First-principles data

Sr5Al9 [#166]
functional: r²SCAN
permittivity at 633 nm (ε1): 1.4
permittivity at 633 nm (ε2): 21

La3GaI3 [#214]
functional: r2SCAN+rVV10
permittivity at 633 nm (ε1): 5.0
permittivity at 633 nm (ε2): 6.6

LaSc2Ag [#99]
functional: r²SCAN
permittivity at 633 nm (ε1): -6.2
permittivity at 633 nm (ε2): 17

TiCuAl [#63]
functional: r²SCAN
permittivity at 633 nm (ε1): 0.69
permittivity at 633 nm (ε2): 20